## SrMgIrO₆ (P312, no. 149), neutral O vacancy (VO), 27 atoms per supercell, pure elements as reference
MACE-MPA-0 (machine-learned potential) results
formation enthalpy: 0.64 eV

## BaSbAs₂ (C2/m, no. 12), neutral C at an interstitial site (Cᵢ), 32 atoms per supercell, pure elements as reference
r²SCAN results
formation enthalpy: 3.10 eV

## TaPt₂SSe₅ (Cm, no. 8), neutral Ta vacancy (VTa), 36 atoms per supercell, pure elements as reference
rVV10 results
formation enthalpy: 1.85 eV

## La₃Pt₂Si₄ (C2/m, no. 12), neutral Pt on the Si site (PtSi) (next to 2 Pt and 1 Si), 27 atoms per supercell, pure elements as reference
HSE06 results
remark: doubtful: it includes the strain energy of another functional's geometry
formation enthalpy: 0.25 eV

## GaAl7P7As (Cm), neutral H interstitial, 32-atom cell, from the pure elements
optB88-vdW results
remark: doubtful: it includes the strain energy of another functional's geometry
formation enthalpy: 1.90 eV

## HfSn₃S₆Se₂ (P3m1, no. 156), neutral S vacancy (VS) (site 2 of 6), 36 atoms per supercell, pure elements as reference
r2SCAN+D3(BJ) results
formation enthalpy: 1.86 eV

## Ga₆AlP₃As₄ (Cm, no. 8), neutral interstitial Al (Alᵢ), 42 atoms per supercell, pure elements as reference
PET-OMat-S (machine-learned potential) results
remark: doubtful: a label or description may not fit the structure that was computed
formation enthalpy: 2.17 eV

## MgTaRh₂ (I4/mmm, no. 139), neutral Mg vacancy (VMg), 32 atoms per supercell, pure elements as reference
HSE06 results
remark: doubtful: it includes the strain energy of another functional's geometry
formation enthalpy: 2.29 eV

## CuHg2GaSe4 (I-42m), neutral Cu vacancy, 32-atom cell, from the pure elements
PBEsol results
formation enthalpy: 0.57 eV

## NbW₅Mo₂ (I4/mmm, no. 139), neutral W vacancy (VW) (next to 8 W), 32 atoms per supercell, pure elements as reference
MACE-MPA-0 (machine-learned potential) results
formation enthalpy: 4.01 eV

## germanium carbide (GeC) (P2/m, no. 10), neutral Ge vacancy (VGe) (site 1 of 2), supercell of 32 atoms, under germanium-rich conditions
mBEEF results
remark: doubtful: it includes the strain energy of another functional's geometry
formation enthalpy: 2.87 eV

## ordered Sn₀.₃₇₅Ge₀.₂₅Si₀.₃₇₅ (Pmm2, no. 25), neutral Ge on the Sn site (GeSn) (site 2 of 3), 32 atoms per supercell, pure elements as reference
WC results
formation enthalpy: -0.14 eV

## ordered K₀.₄Li₀.₆I (C2/m, no. 12), neutral Li vacancy (VLi) (6-fold site), 30 atoms per supercell, pure elements as reference
r²SCAN results
formation enthalpy: 3.74 eV

## Si3C2Ge (P-4m2), neutral F interstitial, 48-atom cell, from the pure elements
PET-MAD-S 1.6 (machine-learned potential) results
remark: doubtful: the cell, or its vacuum, may be too small for this result
formation enthalpy: -1.26 eV

## In₆AlP₇ (Cm, no. 8), neutral P vacancy (VP) (site 4 of 4), 28 atoms per supercell, pure elements as reference
r²SCAN results
formation enthalpy: 3.46 eV

## TaNi₇ (P-6m2, no. 187), neutral Ni vacancy (VNi) (site 3 of 3), supercell of 24 atoms, under tantalum-rich conditions
SG4 results
remark: doubtful: it includes the strain energy of another functional's geometry
formation enthalpy: 1.71 eV

## LiSc₂TaO₆ (R3, no. 146), neutral Sc vacancy (VSc) (site 2 of 2), 70 atoms per supercell, pure elements as reference
MACE-MPA-0 (machine-learned potential) results
remark: doubtful
formation enthalpy: 11.09 eV

## RuPdGa₂ (Fm-3m, no. 225), neutral Ga on the Pd site (GaPd), 32 atoms per supercell, pure elements as reference
HSE06 results
remark: doubtful: it includes the strain energy of another functional's geometry
formation enthalpy: 3.02 eV

## GaAl₇As₄Sb₄ (R3m, no. 160), neutral Ga on the Al site (GaAl) (site 3 of 7), 48 atoms per supercell, pure elements as reference
HSE06 results
remark: doubtful: it includes the strain energy of another functional's geometry
formation enthalpy: 0.14 eV

## SnGeSb₄Te₈ (Pm, no. 6), neutral Te vacancy (VTe) (site 2 of 8), 28 atoms per supercell, pure elements as reference
HSE06+D3(BJ) results
remark: doubtful: it includes the strain energy of another functional's geometry
formation enthalpy: 2.03 eV

## MnBiS₂Cl (Pnma, no. 62), neutral Bi on the Mn site (BiMn), 40 atoms per supercell, pure elements as reference
r²SCAN results
remark: not the ground state
formation enthalpy: 2.92 eV

## HfTaS₂Te₂ (P3m1, no. 156), neutral Te vacancy (VTe) (next to 3 Ta), 24 atoms per supercell, pure elements as reference
rev-vdW-DF2 results
remark: doubtful: it includes the strain energy of another functional's geometry
formation enthalpy: 1.96 eV

## MgHfFe₄ (F-43m, no. 216), neutral Fe on the Hf site (FeHf), 24 atoms per supercell, pure elements as reference
PBEsol results
formation enthalpy: 2.02 eV

## W₃Mo₂S₅Se₅ (Cm, no. 8), neutral S on the Se site (SSe) (site 2 of 5), 30 atoms per supercell, pure elements as reference
r2SCAN+D3(BJ)-ATM+SOC results
remark: doubtful: it includes the strain energy of another functional's geometry
formation enthalpy: -0.45 eV